Calculated properties

formula; space group; system; theory; result
Ba6IrAg2Au; P2_1/c, no. 14; 197Au Mössbauer parameters; r2SCAN; "quadrupole splitting (Au) 0.53 mm/s; field gradient Vzz (Au) 4.33 ×10²¹ V/m²; field gradient's asymmetry (Au) 1"
KAuTe3; C2/c, no. 15; 197Au Mössbauer parameters; r2SCAN+rVV10; "quadrupole splitting (Au) -4.62 mm/s; field gradient Vzz (Au) -43.5 ×10²¹ V/m²; field gradient's asymmetry (Au) 0.04"
AgIr2S4; Fd-3m, no. 227; 193Ir Mössbauer parameters; r2SCAN; "quadrupole splitting (Ir) -1.86 mm/s; field gradient Vzz (Ir) -12.0 ×10²¹ V/m²; field gradient's asymmetry (Ir) 0.00"
RbAuS; Cmcm, no. 63; 197Au Mössbauer parameters; r2SCAN+rVV10; "quadrupole splitting (Au) -5.83 mm/s; field gradient Vzz (Au) -54.9 ×10²¹ V/m²; field gradient's asymmetry (Au) 0.07"